At the DFT (r2SCAN) level, the (310) surface of In3GaP4 (space group P-43m) shows a surface energy of 0.92 J/m2.
According to DFT (r2SCAN), rhombohedral AlFe8 (space group R-3, No. 148) has a volume of 11.9 Å³/atom.